At the MACE-MPA-0 (machine-learned potential) level, VNi2 in Cmcm (remark: without LO-TO splitting) shows a highest Γ-point phonon frequency of 234 cm-1.